Computed values

BN (F-43m), Si on B's site, charge 0, spin 1/2, about C3v symmetry, nucleus: N with 4 B at 1.57 Å, 4.67 Å from the atom with the most spin
functional: r2SCAN on HSE06 geometries
remark: this charge is never the stable one; the cell is far too small for this state
¹⁴N quadrupole coupling constant e²qQ/h: -0.04 MHz
integrated spin magnetization in the atom's Voronoi volume: 0.004 electrons

2H-aluminium nitride, nearest-neighbor Si$_\text{Al}$–Hf$_\text{Al}$ pair, charge -1, spin 1/2, about Cs symmetry, nucleus: N with 1 Si at 1.85 Å, 3 Al at 1.86 to 1.93 Å and 1 Hf at 2.93 Å, 2.93 Å from the atom with the most spin
functional: r2SCAN on HSE06 geometries
¹⁴N quadrupole coupling constant e²qQ/h: 0.73 MHz
integrated spin magnetization in the atom's Voronoi volume: 0.047 electrons